Calculated properties

- Al4Mn13Sb2Si2O28 (C2/m, No. 12): r2SCAN+U μ0M 0.10 T
- TiCuTe2 (P21/m, No. 11): DFT (r2SCAN) μ0M 0.13 T, electron spin polarisation at εF 89 %
- PuSbOS2 (P21/m, No. 11): r2SCAN+rVV10 μ0M 0.56 T, electron spin polarisation at εF 81 %
- NiPt8Al2 (C2/m): DFT (r2SCAN) μ0M 0.084 T, electron spin polarisation at εF -4 %